DFT results

Ba3CaSi8 in R32 by DFT-PBEsol → formation enthalpy -0.42 eV atom⁻¹
Ga₂RuCa in P4/mmm by hybrid DFT (HSE06) → bulk modulus B0 91 GPa
Sn₂Ti in I4/mmm by DFT (LDA) → density of states within about 0.2 eV of the Fermi energy 1.112 states/eV per atom, mean magnitude of the group velocity on the Fermi surface 3.878 10⁵ m/s
BaCaAu2P2 in C2/m by DFT (r2SCAN) → a-axis length 7.523 Å, b 4.343 Å, lattice parameter c 8.496 Å, ρ 7.578 g/cc, average nearest-neighbour interatomic distance 2.760 Å, average distance between P and its 3 nearest neighbours 2.509 Å
AuTiZr in I4mm by DFT (r2SCAN) → atomic volume 19.0 A^3/atom
Y₂Se₂Te in Immm by DFT (LDA) → bulk modulus B0 44 GPa
AgK₃Cl₄ in Cmmm by MACE-MPA-0 (machine-learned potential) (remark: doubtful: it relaxed to a cell whose proportions differ from the given one's by over 8%) → atomic volume 31.3 A^3/atom
AgAuSe2 in C2/m, on the lattice of AgAuS2 by DFT-PBEsol → wavenumber of the lowest-lying optical phonon at the Brillouin zone centre (negative if imaginary) 59.79 cm-1